- NaCaHgSb (space group F-43m): r²SCAN+SOC valence-band spin-splitting energy 0.00 meV, linear-in-k valence-band spin-splitting parameter 0.31 eV Å, spin-orbit-induced spin splitting in the conduction band 0.00 meV, conduction-band spin-splitting coefficient α 0.23 eV Å
- CsMgSb (space group P4/nmm): r²SCAN+SOC valence-band spin-splitting energy 0.00 meV, linear-in-k valence-band spin-splitting parameter 0.00 eV Å, spin-orbit-induced spin splitting in the conduction band 0.00 meV, conduction-band spin-splitting coefficient α 0.00 eV Å
- RbCdAuS2 (space group P2/c): r²SCAN+SOC valence-band spin-splitting energy 0.00 meV, linear-in-k valence-band spin-splitting parameter 0.00 eV Å, spin-orbit-induced spin splitting in the conduction band 0.00 meV, conduction-band spin-splitting coefficient α 0.00 eV Å
- RbK2Na3Br6 (space group C2/m): r²SCAN+SOC valence-band spin-splitting energy 0.00 meV, linear-in-k valence-band spin-splitting parameter 0.00 eV Å, spin-orbit-induced spin splitting in the conduction band 0.00 meV, conduction-band spin-splitting coefficient α 0.00 eV Å
- KAgTiF6 (space group P312): r²SCAN+SOC valence-band spin-splitting energy 0.00 meV, spin-orbit-induced spin splitting in the conduction band 0.00 meV
- Ba2YBiO6 (space group C2/m): r²SCAN+SOC valence-band spin-splitting energy 0.00 meV, linear-in-k valence-band spin-splitting parameter 0.00 eV Å, spin-orbit-induced spin splitting in the conduction band 0.00 meV, conduction-band spin-splitting coefficient α 0.00 eV Å
- MgZn2P2 (space group P-3m1): r²SCAN+SOC valence-band spin-splitting energy 0.00 meV, linear-in-k valence-band spin-splitting parameter 0.00 eV Å, spin-orbit-induced spin splitting in the conduction band 0.00 meV, conduction-band spin-splitting coefficient α 0.00 eV Å
- Rb8HBr3Cl4 (space group R-3m): r²SCAN+SOC valence-band spin-splitting energy 0.00 meV, linear-in-k valence-band spin-splitting parameter 0.00 eV Å, spin-orbit-induced spin splitting in the conduction band 0.00 meV, conduction-band spin-splitting coefficient α 0.00 eV Å
- Sr2ZnO3 (space group C2/c): r²SCAN+SOC valence-band spin-splitting energy 0.00 meV, linear-in-k valence-band spin-splitting parameter 0.00 eV Å, spin-orbit-induced spin splitting in the conduction band 0.00 meV, conduction-band spin-splitting coefficient α 0.00 eV Å
- KAsP2S6 (space group P2_1): r²SCAN+SOC valence-band spin-splitting energy 4 meV, linear-in-k valence-band spin-splitting parameter 0.08 eV Å, spin-orbit-induced spin splitting in the conduction band 3 meV, conduction-band spin-splitting coefficient α 0.08 eV Å
- GaAsO3 (space group Cm): r²SCAN+SOC valence-band spin-splitting energy 0.00 meV, spin-orbit-induced spin splitting in the conduction band 0.00 meV
- CaAl2SiO6 (space group P1): r²SCAN+SOC valence-band spin-splitting energy 1 meV, spin-orbit-induced spin splitting in the conduction band 0.00 meV
- K2LiRhCl6 (space group P-3m1): r²SCAN+SOC valence-band spin-splitting energy 0.00 meV, linear-in-k valence-band spin-splitting parameter 0.00 eV Å, spin-orbit-induced spin splitting in the conduction band 0.00 meV, conduction-band spin-splitting coefficient α 0.00 eV Å
- Sr5Ag2O8 (space group I4/mmm): r²SCAN+SOC valence-band spin-splitting energy 0.00 meV, linear-in-k valence-band spin-splitting parameter 0.00 eV Å, spin-orbit-induced spin splitting in the conduction band 0.00 meV, conduction-band spin-splitting coefficient α 0.00 eV Å
- YSeI (space group Pmmn): r²SCAN+SOC valence-band spin-splitting energy 0.00 meV, linear-in-k valence-band spin-splitting parameter 0.00 eV Å, spin-orbit-induced spin splitting in the conduction band 0.00 meV, conduction-band spin-splitting coefficient α 0.00 eV Å
- C12H15NO (space group P21): r²SCAN+SOC valence-band spin-splitting energy 0.00 meV, spin-orbit-induced spin splitting in the conduction band 0.00 meV
- Ca2CeZrN4 (space group P2/m): r²SCAN+SOC valence-band spin-splitting energy 0.00 meV, linear-in-k valence-band spin-splitting parameter 0.00 eV Å, spin-orbit-induced spin splitting in the conduction band 0.00 meV, conduction-band spin-splitting coefficient α 0.00 eV Å
- K2PtO2 (space group Immm): r²SCAN+SOC valence-band spin-splitting energy 0.00 meV, linear-in-k valence-band spin-splitting parameter 0.00 eV Å, spin-orbit-induced spin splitting in the conduction band 0.00 meV, conduction-band spin-splitting coefficient α 0.00 eV Å
- C12H16O2 (space group P2_1/c): r²SCAN+SOC valence-band spin-splitting energy 0.00 meV, linear-in-k valence-band spin-splitting parameter 0.00 eV Å, spin-orbit-induced spin splitting in the conduction band 0.00 meV, conduction-band spin-splitting coefficient α 0.00 eV Å
- BaAu2SiSe4 (space group I222): r²SCAN+SOC valence-band spin-splitting energy 17 meV, linear-in-k valence-band spin-splitting parameter 0.32 eV Å, spin-orbit-induced spin splitting in the conduction band 0.00 meV, conduction-band spin-splitting coefficient α 0.18 eV Å
- Y4GaSbS9 (space group Aea2): r²SCAN+SOC valence-band spin-splitting energy 29 meV, spin-orbit-induced spin splitting in the conduction band 13 meV, conduction-band spin-splitting coefficient α 0.17 eV Å
- La2MgO2Se2 (space group P-4m2): r²SCAN+SOC valence-band spin-splitting energy 1 meV, linear-in-k valence-band spin-splitting parameter 0.08 eV Å, spin-orbit-induced spin splitting in the conduction band 0.00 meV
- phthalimide potassium salt (C8H4KNO2) (space group P2_1/c): r²SCAN+SOC valence-band spin-splitting energy 0.00 meV, linear-in-k valence-band spin-splitting parameter 0.00 eV Å, spin-orbit-induced spin splitting in the conduction band 0.00 meV, conduction-band spin-splitting coefficient α 0.00 eV Å
- SiC3H9Cl (space group P2_1/m): r²SCAN+SOC valence-band spin-splitting energy 0.00 meV, linear-in-k valence-band spin-splitting parameter 0.00 eV Å, spin-orbit-induced spin splitting in the conduction band 0.00 meV, conduction-band spin-splitting coefficient α 0.00 eV Å
- AgC3O2N4H3 (space group P-1): r²SCAN+SOC valence-band spin-splitting energy 0.00 meV, linear-in-k valence-band spin-splitting parameter 0.00 eV Å, spin-orbit-induced spin splitting in the conduction band 0.00 meV, conduction-band spin-splitting coefficient α 0.00 eV Å
- Ca2Bi2O7 (space group Imma): r²SCAN+SOC valence-band spin-splitting energy 0.00 meV, linear-in-k valence-band spin-splitting parameter 0.00 eV Å, spin-orbit-induced spin splitting in the conduction band 0.00 meV, conduction-band spin-splitting coefficient α 0.00 eV Å
- wurtzite cadmium monosulfide (space group P6_3mc): r²SCAN+SOC valence-band spin-splitting energy 0.00 meV, spin-orbit-induced spin splitting in the conduction band 0.00 meV
- TlPbO(AsO4) (space group C2/c): r²SCAN+SOC valence-band spin-splitting energy 0.00 meV, linear-in-k valence-band spin-splitting parameter 0.00 eV Å, spin-orbit-induced spin splitting in the conduction band 0.00 meV, conduction-band spin-splitting coefficient α 0.00 eV Å
- Na2LiBiBr6 (space group R3): r²SCAN+SOC valence-band spin-splitting energy 44 meV, spin-orbit-induced spin splitting in the conduction band 49 meV, conduction-band spin-splitting coefficient α 0.25 eV Å
- C6H11Cl3O2 (space group P2_1): r²SCAN+SOC valence-band spin-splitting energy 1 meV, spin-orbit-induced spin splitting in the conduction band 2 meV
- C7H7AgO3S (space group P2_1/c): r²SCAN+SOC valence-band spin-splitting energy 0.00 meV, linear-in-k valence-band spin-splitting parameter 0.00 eV Å, spin-orbit-induced spin splitting in the conduction band 0.00 meV, conduction-band spin-splitting coefficient α 0.00 eV Å
- Sr2GeTe4 (space group Ama2): r²SCAN+SOC valence-band spin-splitting energy 0.00 meV, linear-in-k valence-band spin-splitting parameter 0.15 eV Å, spin-orbit-induced spin splitting in the conduction band 0.00 meV